First-principles data

When the band of the rock of CH3 bonded to N (mixed with the antisymmetric N-C stretch of CH3 bonded to N; the 4th highest in wavenumber of 4 such; 4 modes per cell) at the reacting site after the step O-H* + SiMe2(NMe2)2 → O-SiMe(NMe2)2* + CH4 on a-SiO2 surface at a coverage of 4.1 OH/nm² (1.5 nm² cell) is calculated with r2SCAN+rVV10 (remark: not checked against measurements; one small patch, and a learned potential made the glass; the product may have lower forms), the infrared intensity (per cell, field normal to the surface) is 3.3 km/mol.

We ran PBEsol on the band of the bend of OH bonded to Ga (the lower in wavenumber of 2 such; one mode per cell) at the reacting site before the step O-GaMe2* + H2O → O-GaMe(OH)* + CH4 (earlier: GaMe3 binds at O-H and loses Me as CH4) on a-InGaZnO4 surface at a coverage of 6.9 OH/nm² (1.2 nm² cell) (remark: not checked against measurements; one small patch, and a learned potential made the glass; noisy force constants; rough, from few k-points) and found that its infrared intensity (per cell, summed over both in-plane directions) is 84 km/mol.

When the band of the antisymmetric C-H stretch of CH3 bonded to N (the lower in wavenumber of 2 such; 2 modes per cell) at the reacting site after the step N-Hf(NH2)(NMe2)2* + NH3 → N-Hf(NH2)2(NMe2)* + HNMe2 (earlier: Hf(NMe2)4 binds at N-H and loses NMe2 as HNMe2, then NH3 replaces the grafted group's NMe2 with NH2, releasing HNMe2) on (0001) face of beta-Si3N4 carrying 6.0 NH2 sites and 6.0 NH sites per nm² (1.5 nm² cell) is calculated with PBEsol (remark: not checked against measurements; another conformer than in r2SCAN+rVV10; the product may have lower forms; rough, from few k-points), the infrared intensity (per cell, summed over both in-plane directions) is 85 km/mol.

When the band of the Hf-N stretch of N bonded to two C and Hf (mixed with the rock of CH3 bonded to C; 2 modes per cell) at the reacting site after the step Si-H* + Hf(NEtMe)4 → Si-Hf(NEtMe)3* + HNEtMe on H-terminated Si(111) (one H per surface Si atom) (1.2 nm² cell) is calculated with PBEsol (remark: not checked against measurements; the product may have lower forms; rough, from few k-points), the infrared intensity (per cell, summed over both in-plane directions) is 79 km/mol.

When the band of the antisymmetric N-H stretch of NH2 bonded to two Hf (2 modes per cell) at the reacting site before the step N-H* + MoO2Cl2 → N-MoO2Cl* + HCl on aminated monoclinic HfO2(001) with surface densities of 3.8 bridging NH2/nm² and 3.8 bridging OH/nm² (1.1 nm² cell) is calculated with PBEsol (remark: not checked against measurements; rough, from few k-points), the infrared intensity (per cell, summed over both in-plane directions) is 8.2 km/mol.